Within GGA-PBEsol, MnInAl (Fmmm, No. 69) is found to have a density of states within about 0.4 eV of the Fermi level of 0.643 states/eV per atom, a spin polarisation near the Fermi level of -19.69 % and a largest spin moment on one atom of 1.678 μB.
The (110) facet of ordered Ge0.5Si0.5O2 (C2221, No. 20) (15.2 Å slab) was studied in DFT-LDA (remark: doubtful: it includes the strain energy of another functional's geometry), where its surface energy equals 0.9 J/m².
Within GGA-PBE, the (110) surface of SiSe2 (I-42d) (8.0 Å film) is found to have a mean distance to the nearest neighbour of 2.230 Å, a distance between the film's outermost nuclei of 8.359 Å and a shortest distance between two atoms of 2.094 Å.
Within DFT-LDA, the (0001) facet of Au3Mg2 (P-3m1, No. 164) (5.6 Å slab) (remark: doubtful) is found to have a density of states within about 0.2 eV of the Fermi level of 0.339 states/eV per atom.
Within GGA-PBE, a sheet of ReAg2Cl6 (R-3) (1 layer) is found to have a largest spin moment on one atom of 2.587 μB.
A neutral Hf vacancy (5-fold site) in Hf4CN2 (I4/mmm, No. 139) (35-atom cell, chemical potentials of the pure elements) was studied in r2SCAN meta-GGA, where its formation energy equals 3.9 eV.
Within r2SCAN+D3(BJ), a 2D slab of WSSe (P-3m1, No. 164) (3-layer) is found to have a mean distance to the nearest neighbour of 2.450 Å, a height between the outermost atoms of 16.01 Å and a mean spacing of the layers of 6.389 Å.
The (001) facet of bismuth disulfide (C2/m, No. 12) (4.4 Å slab) was studied in GGA-PBE, where its electron affinity equals 4.1 eV.
Within GGA-PBEsol, the (11-20) facet of In3As2Sb (P3m1, No. 156) (8.8 Å slab) is found to have a surface energy of 0.5 J/m².
The (010) facet of ordered Mg0.25Cd0.75O (Amm2, No. 38) (4.3 Å slab) was studied in HSE06 hybrid DFT (remark: doubtful), where its work function equals 5.5 eV.
The (100) surface of InGa2As3 (Imm2) (4.1 Å film) was studied in PBE0@PBE, where its electron affinity equals 3.0 eV.
Within HSE06 hybrid DFT, KLi4NbO5 (P-1) is found to have a calculated widest gap near the Fermi level of 5.611 eV and a calculated gap between filled and empty levels of 5.611 eV.
Within GGA-PBE, AuGa2 (Fm-3m) is found to have a bulk modulus of 70 GPa.
A neutral P-on-As antisite in ordered GaP0.5As0.5 (P-4m2, No. 115) (simulation box of 32 atoms) was studied in GGA-PBE, where its calculated widest gap near the Fermi level equals 0.826 eV and its calculated gap between filled and empty levels equals 0.826 eV. In experiments on undoped GaP0.5As0.5 (alloy, F-43m), the band gap is 2.05 eV.
Within vdW-DF-C09, PdIrGe (Pm, No. 6) is found to have a density of states within about 0.4 eV of the Fermi level of 0.610 states/eV per atom.
Within GGA-PBEsol, N-site S (next to 3 In and 3 Sc) in Sc2InN3 (P-3m1, No. 164) (sublattice concentration 1/12) (remark: doubtful: it includes the strain energy of another functional's geometry) is found to have a substitution energy of 1.5 eV.
O-site N (next to 1 Ir) in KLaIrO4 (I4mm, No. 107) (5% N-doped) was studied in GGA-PBEsol (remark: doubtful), where its density of states within about 0.4 eV of the Fermi level equals 0.515 states/eV per atom.
Within GGA-PBEsol, the (110) facet of CrFeRh2 (Pmmm, No. 47) (4.2 Å slab) (remark: doubtful) is found to have a magnetic moment of 0.3 μB per atom.
The (010) facet of ordered Hf0.75Zr0.25N (C2/m, No. 12) (4.8 Å slab) was studied in r2SCAN meta-GGA, where its surface energy equals 3.0 J/m².
WC-type tantalum(IV) carbide was studied in GGA-PBEsol, where its bulk modulus equals 311 GPa. As measured, TaC (rock salt, Fm-3m) has a bulk modulus of 283 GPa (single crystal, from measured single-crystal elastic constants).
The (110) surface of ScCoTe (F-43m) (4.3 Å film) was studied in GGA-PBE, where its surface energy equals 1.1 J/m².
Within optB88-vdW, the (110) surface of Li3Sb (Fm-3m) (9.3 Å film) is found to have a calculated band gap of 0.9 eV. Experiment gives bulk Li3Sb (β, Fm-3m) a band gap of 1.25 eV.
Within GGA-PBE, the (010) surface of WMo (Imma) (4.4 Å film) (remark: doubtful: it includes the strain energy of another functional's geometry) is found to have a surface energy of 2.9 J/m².
The (010) facet of TiMoP2 (Imm2, No. 44) (6.6 Å slab) was studied in DFT-LDA (remark: doubtful: the average over energy may be far from the value at the Fermi level itself, and can even change the other way), where its density of states within about 0.2 eV of the Fermi level equals 0.771 states/eV per atom.